In2BiTe (R-3m) | r²SCAN | density: 7.74 g/cm3 | signed distance to the hull of all other phases (positive above): 95 meV atom⁻¹ | cohesive energy: 2.53 eV per atom | density of states at the Fermi level: 0.36 per eV per atom
Nb4WBe2Si (I4/mcm) | r²SCAN | density: 8.49 g/cm3 | signed distance to the hull of all other phases (positive above): 19 meV atom⁻¹ | cohesive energy: 6.15 eV per atom | density of states at the Fermi level: 0.55 per eV per atom
CsAl2Br6F (Pa-3) | r²SCAN | density: 3.11 g/cm3 | cohesive energy: 3.49 eV per atom
ordered CaTa0.5Nb0.5O2F (Pma2) | r²SCAN | density: 5.98 g/cm3 | signed distance to the hull of all other phases (positive above): 20 meV atom⁻¹ | cohesive energy: 6.48 eV per atom